## Bi3 Sr1 (Pm-3m)
r2SCAN+rVV10 results
total magnetic moment per atom: 0.0 μ_B/atom

## Ca1 Ni1 Si1 (P213)
DFT (r2SCAN) results
total magnetic moment per atom: 0.0 μ_B/atom

## Al2 Ca1 Zn3 (P6/mmm)
DFT (r2SCAN) results
bulk elastic modulus: 70 GPa

## tetragonal Heusler Rh2MnSb
DFT (r2SCAN) results
maximum local moment m_max: 3.97 Bohr magnetons
μ_0M: 0.85 T
absolute value of the spin polarization at E_F: 5 %
ferromagnetic stabilization energy relative to the lowest competing magnetic order: 16 meV per magnetic atom

## Al11 Cu12 S12 Te12 Tl1 (P1)
B3LYP results
volume per atom: 24 Å³/atom

## Pd5Cu4Be9 (P4/mmm)
DFT (r2SCAN) results
volume per atom: 11 Å³/atom

## Ge20 Hg1 I3 Sb3 (Pm-3n)
r2SCAN+rVV10 results
volume per atom: 24 Å³/atom

## S3 Y2 (Fddd), spin-paired calculation
DFT (r2SCAN) results
calculated smallest direct gap: 2.26 eV
measured: S3 Y2 (monoclinic, P21/m): band gap 2.58 eV